{"compound": "SnHfSiGeO7", "space_group": "P1", "method": "optPBE-vdW", "formation enthalpy [eV per atom]": -2.56}
{"compound": "AuZrAsO5", "space_group": "No. 15", "method": "r²SCAN", "average distance from the Au site to its 7 nearest neighbors [Å]": 2.695}
{"compound": "HfS3", "space_group": "No. 11", "system": "+4.5% uniaxial strain parallel to [010]", "method": "HSE06+D3", "volume per atom [Å3/atom]": 21.0}
{"compound": "GdRh2In", "space_group": "No. 139", "method": "HSE06", "calculated energy band gap [eV]": 0.00}
{"compound": "BaNiRhP2", "space_group": "No. 119", "method": "LDA", "volume per atom [Å3/atom]": 18.1}
{"compound": "ordered Mg2PbSe2.5S0.5", "space_group": "No. 12", "method": "PBE0+SOC", "volume per atom [Å3/atom]": 22.8}
{"compound": "AsGa3N4", "space_group": "No. 160", "system": "in the InGa3N4 lattice", "method": "MS0", "remark": "doubtful: the gap is so narrow that the bands may be crossed or inverted", "calculated energy band gap [eV]": 0.02}
{"compound": "ordered Sc2Hf0.5Ti0.5In3", "space_group": "No. 139", "method": "N12", "total magnetic moment per atom [μB per atom]": 0.00}
{"compound": "CaY2Pt3", "space_group": "No. 123", "method": "optB88-vdW", "electronic density of states near the Fermi level (within about 0.4 eV) [states/eV per atom]": 0.472}
{"compound": "Hf2NbRh6Zn3", "space_group": "Immm", "system": "-2.25% uniaxial strain along [010]", "method": "r²SCAN", "softest optical mode frequency at q = 0 (negative if unstable) [cm⁻¹]": 70.53}
{"compound": "LaAu4", "space_group": "I4/mmm", "method": "HSE06", "volume per atom [Å3/atom]": 21.8}
{"compound": "WVN2", "space_group": "No. 174", "method": "PBEsol", "formation enthalpy [eV per atom]": -0.91}
{"compound": "SrMg3Cd2", "space_group": "No. 191", "method": "r²SCAN", "room-temperature resistivity [μΩ·cm]": 16.1}
{"compound": "RbK3In4Pb2Sn2", "space_group": "I4mm", "method": "r2SCAN+rVV10", "volume per atom [Å3/atom]": 33.9}
{"compound": "SrGeF6", "space_group": "No. 225", "method": "rev-vdW-DF2", "volume per atom [Å3/atom]": 19.1}
{"compound": "ScCu3", "space_group": "Fm-3m", "system": "on the lattice of ScZn3", "method": "HSE06", "calculated energy band gap [eV]": 0.00}
{"compound": "RbAgS", "space_group": "P63/mmc", "method": "GAM", "elastic stiffness coefficient c13 [GPa]": 11.47, "elastic stiffness coefficient c33 [GPa]": 35.65, "elastic stiffness coefficient c44 [GPa]": 12.22, "VRH Poisson's ratio": 0.255, "isotropic aggregate V_P [km/s]": 3.347, "v_t (polycrystal) [km/s]": 1.920}
{"compound": "SrVNO2", "space_group": "No. 46", "system": "in the SrNbNO2 lattice", "method": "PBEsol", "calculated E_g (direct) [eV]": 1.224}
{"compound": "HfNi3Zn4", "space_group": "No. 139", "method": "PBEsol", "calculated energy band gap [eV]": 0.00}
{"compound": "Ba2TlIO6", "space_group": "No. 148", "method": "r²SCAN", "remark": "without LO-TO splitting", "highest-frequency Γ mode without LO–TO splitting [cm⁻¹]": 654}
{"compound": "Cu3Hg2In3Te8", "space_group": "P-4", "method": "r2SCAN+rVV10+SOC", "remark": "doubtful: it includes the strain energy of another functional's geometry", "formation enthalpy [eV per atom]": -0.29}
{"compound": "Mg5Zn", "space_group": "No. 189", "method": "LAK", "electronic density of states near the Fermi level (within about 0.2 eV) [states/eV per atom]": 0.311}
{"compound": "MoNi2", "space_group": "No. 227", "method": "LDA", "volume per atom [Å3/atom]": 11.5}
{"compound": "SnHgS2", "space_group": "P-3m1", "method": "r²SCAN", "softest optical mode frequency at q = 0 (negative if unstable) [cm⁻¹]": 16.07}